DFT results

## trigonal GeSiTe3 (space group P-31m), neutral germanium-site vacancy
r2SCAN+rVV10 with the RPA's correction results
V_Ge formation energy (RPA-corrected): 1.42 eV

## hexagonal Al2CGe (space group P63/mmc), neutral germanium-site vacancy
r2SCAN with the RPA's correction results
V_Ge formation energy (RPA-corrected): 1.16 eV